| Crystal | Symmetry | Case | Method | Remark | Calculated energy separation between the highest filled and lowest empty states [eV] |
|---|---|---|---|---|---|
| tetragonal silver tetrabromomercurate | I-42m | point defect Se$_\text{Br}$, 1-in-20 replacement | GW (G₀W₀@r2SCAN) | - | 1.378 |
| GaBP2 | P3m1 | neutral Ga vacancy (site 2 of 2), 32-atom cell | r²SCAN | doubtful: the moment doesn't fit the electron count, so bands are partly filled on this k-mesh | 0.000 |